Calculated properties

Task: estimate the rMS-RPBEl result for P substituting for As in Ti4AuAsN2 (P-6m2) (1 in 4) (remark: doubtful: it includes the strain energy of another functional's geometry).
Answer: substitution energy -0.43 eV

Q: What does HSE06 give for Sb substituting for Te (site 2 of 4) in Hg2ZnSTe2 (Cm) (1 in 12) (remark: doubtful: the moment doesn't fit the electron count, so bands are partly filled on this k-mesh)?
A: The computed gap between filled and empty levels is 0.000 eV, the net spin moment of the cell is 0.511 μB and the largest spin moment on one atom is 0.097 μB.

Q: What does r²SCAN give for the (1 0 1) surface plane of ThCr2Si2-type SrRh$_2$As$_2$ (film thickness 19.1 Å)?
A: The surface energy is 0.86 J/m².

Task: estimate the r2SCAN+D3(BJ) result for a sheet of Zr2Sn3S7Se3 (Cm) (1 layer).
Answer: formation energy -0.95 eV per atom

Task: estimate the r2SCAN+rVV10 result for C incorporated on the B sublattice (C$_\text{B}$) in Ta$_2$Co$_6$B (No. 225) (on 1 of 4 sublattice sites).
Answer: substitution energy 0.72 eV

Task: estimate the SevenNet-l3i5 (machine-learned potential) result for Ti incorporated on the Zn sublattice (Ti$_\text{Zn}$) in stannite-type Cu$_2$ZnGeTe$_4$ (on 1 of 4 sublattice sites).
Answer: substitution energy -0.10 eV

Task: estimate the HSE06 result for CsRbLi$_2$SiO$_4$ (No. 2).
Answer: computed band gap 5.90 eV

Q: What does HSE06 give for Cs$_3$Rb$_2$CuBi$_2$ (No. 166)?
A: The volume is 44.9 Å³ per atom.